ω-Zr (P6/mmm) was studied in HSE03, where its lowest optical phonon at the zone centre (negative if imaginary) equals 103.4 cm⁻¹.